First-principles data

## scandium bismuth oxide (Sc2BiO2) (space group I4/mmm), lattice fixed to that of Y2BiO2
AM05+U results
DOS within ~0.2 eV of E_F: 0.157 states/eV per atom

## Ni3InSn2 (space group P6/mmm)
HSE06 results
DOS within ~0.2 eV of E_F: 0.213 states/eV per atom
Voigt–Reuss–Hill shear modulus: 57.20 GPa
Young's modulus (Voigt–Reuss–Hill average): 148.5 GPa
C11: 189.9 GPa
C12: 90.99 GPa
C13: 74.13 GPa